First-principles data

Al₄InN₅ (I-4)
functional: PET-OMAD-S (machine-learned potential)
formation energy: -1.16 eV per atom

Ba₁₀EuLa (I4/mmm)
functional: r²SCAN
formation energy: 0.05 eV per atom

B₃N₂Sb (P3m1)
functional: PBEsol
formation energy: 0.04 eV per atom

HfZr3Au8 (Immm)
functional: rVV10
remark: doubtful: it includes the strain energy of another functional's geometry
formation energy: -0.55 eV per atom

AgIn₅La (P4/mmm)
functional: SCAN
formation energy: -0.39 eV per atom

IrPt₂ (P-3m1)
functional: r²SCAN
formation energy: 0.06 eV per atom

AsGe₂Mg₂P₃ (C2)
functional: WC
formation energy: -0.29 eV per atom

Ca₂IrPt₃ (R-3m)
functional: HSE06
formation energy: -0.86 eV per atom